First-principles data

| Crystal | Space group | Case | Theory | Remark | Result | measured |
|---|---|---|---|---|---|---|
| IrGe4 | P3121 | Ru substituting for Ir, 1 in 6 | MS0 | doubtful: it includes the strain energy of another functional's geometry | substitution energy E_sub 0.36 eV | - |
| Ti4Pt3NiGe4 | Amm2 | P substituting for Ge (next to 4 Pt), 1 in 8 | hybrid DFT (HSE06) | - | calculated largest gap near E_F 0.950 eV; calculated ε(lowest unoccupied) − ε(highest occupied) 0.000 eV | - |
| Sn2SSe3 | P-1 | sheet, 1 layer | r2SCAN+D3(BJ) | - | CBM depth below vacuum 5.25 eV | - |
| I | C2 | - | PBE0 | - | calculated largest gap near E_F 2.289 eV; calculated ε(lowest unoccupied) − ε(highest occupied) 2.289 eV | I (Cmce): band gap 1.3 eV |